Calculated properties

ωB97X-D3(BJ) run on the gas-phase ligand exchange RhCl3 + SiH3N(CH3)2 → Rh(N(CH3)2)Cl2 + SiH3Cl finished: Si-Cl distance (new bond in the second product) = 2.05 Å, Si-Cl Mayer bond order (new bond in the second product) = 1.13, Hirshfeld charge on the Si in the second product = 0.34 e
ωB97X-D3(BJ) run on the gas-phase protolysis SiCl4 + CH3SH → SiCl3SCH3 + HCl finished: Si-Cl distance (reacting bond in the first reactant) = 2.02 Å, Si-Cl Mayer bond order (reacting bond in the first reactant) = 1.25, Hirshfeld charge on the Si in the first reactant = 0.34 e, H-S distance (reacting bond in the second reactant) = 1.34 Å, H-S Mayer bond order (reacting bond in the second reactant) = 0.98
ωB97X-D3(BJ) run on the transition state of the gas-phase addition VOCl3 + SiH2Cl2 → V(SiH2ClO)Cl4, singlet path finished: Si-Cl distance (breaking bond) = 2.30 Å, Si-Cl Mayer bond order (breaking bond) = 0.68, V-Cl distance (forming bond) = 2.56 Å, V-Cl Mayer bond order (forming bond) = 0.51, Si-O distance (forming bond) = 1.90 Å, Si-O Mayer bond order (forming bond) = 0.56
ωB97X-D3(BJ) run on gas-phase ligand-exchange TS for NiHCl + SiH4 → NiH2 + SiH3Cl, triplet pathway finished: Si-Cl distance (forming bond) = 2.33 Å, Si-Cl Mayer bond order (forming bond) = 0.63